Calculated properties

## gaseous GaMe3(OMe2), name: (dimethyl ether)trimethylgallium
binary-encounter-Bethe (BEB) theory on Hartree-Fock orbitals with an ωB97M-V threshold results
remark: not checked against measurements
total cross section for ionization by electron impact at 70 eV: 19.5 Å²
total cross section for ionization by electron impact at 100 eV: 19.1 Å²
total cross section for ionization by electron impact at 200 eV: 15.4 Å²
total cross section for ionization by electron impact at 500 eV: 9.22 Å²
total cross section for ionization by electron impact at 1000 eV: 5.69 Å²

## β-Si$_3$N$_4$(0001) functionalized with NH$_2$ at 6.0/nm² and NH at 6.0/nm², band of the rock of CH3 bonded to O (2 modes per cell) at the reacting site after the step N-H* + Hf(MeCp)2Me(OMe) → N-Hf(MeCp)2(OMe)* + CH4, 1.5 nm² surface cell
rev-vdW-DF2 results
remark: not checked against measurements; the product may have lower forms
surface-normal component of the infrared intensity per cell: 0.0 km/mol

## the gas-phase dissociative electron attachment e⁻ + HCOOMe → CH2OCHO + H⁻, parent molecule: methyl formate
PBE0-D3(BJ)//ωB97X-D3(BJ) results
remark: not checked against measurements
thermochemical threshold E$_{th}$(0 K): 3.46 eV

## amorphous GaZnO_x (Ga/Zn = 2/1), Ga atom (neighbours O at 1.81, 1.84, 1.86 and 1.90 Å; nearest metal Zn at 2.83 Å), pristine, quenched model 1
DFT (r2SCAN) results
remark: not checked against measurements; a learned potential made the glass
initial-state Ga 1s binding energy relative to the average for gallium in the defect-free film: -0.21 eV

## amorphous oxide with a metal composition of In:Ga:Zn = 2:1:1, O atom (bonded to 3 In; 2.52 Å from the defect) at interstitial H (charge -1; as H on metal; nearest metals In at 1.9 Å, In at 1.9 Å, In at 2.9 Å, Zn at 3.3 Å and Ga at 3.4 Å)
DFT (r2SCAN) results
remark: such values missed their lab check; a learned potential made the glass; usually not the lowest form at this charge
¹⁷O QCC (C_Q): 5.76 MHz
EFG asymmetry parameter η: 0.19

## amorphous InGaZnO4, O atom (neighbours Ga at 1.87 Å (which has 4 O), Ga at 1.90 Å (4 O), In at 2.13 Å (5 O); 2.42 Å from the defect) at an O vacancy (charge +2; the missing O was bonded to 3 In and 1 Ga; nearest metals In at 2.2 Å, Ga at 2.4 Å, In at 2.4 Å, In at 2.6 Å and Ga at 3.4 Å), 1 eV broadening, energy scale calibrated to ZnO's measured peak
LAK with a full core hole on r2SCAN geometries results
remark: not checked against measurements; a learned potential made the glass
cross section at the 1st of 3 maxima in the O K-edge NEXAFS spectrum: 1.09 Mb
X-ray absorption cross-section σ at the 2nd of 3 O K-edge peaks: 1.12 Mb
O K-edge NEXAFS cross section at the 3rd of 3 maxima: 0.66 Mb

## transition state of the gas-phase reaction MoO2Br2 + HOSiH2OSiH2OH → MoO(OSiH2OSiH2OH)(OH)Br2, singlet path; path: proton relay through the neighboring OH; second reactant: a molecular model of a pair of neighbouring silanols; surface modeled: silica
ωB97X-D3(BJ) results
H-O distance (shorter forming bond): 1.02 Å
H-O Mayer bond order (shorter forming bond): 0.82
H-O distance (longer forming bond): 1.35 Å
H-O Mayer bond order (longer forming bond): 0.31

## the second transition state in the aqueous cleavage of the Si-N bond of Si(NH2)2(OH)-NHSiH3 (a cluster model of silicon nitride) by HF, 3 further explicit waters, etchant at 1 mol/L, associative path; at this point: H transfer
ωB97M-V/SMD//B3LYP-D4 results
Si(central)–N(leaving) Wiberg index: 0.76
net atomic charge of the silicon centre from intrinsic atomic orbitals: 1.76 e
IAO charge on the leaving N: -1.18 e